DFT results

SiC in P3m1, at 4.5 GPa by GFN1-xTB (tight binding) → hole conductivity effective mass (directional harmonic mean) 0.930 m_0; vs observed: SiC (α, P63mc) at ambient pressure: hole mass = 1 m_e (weighted average)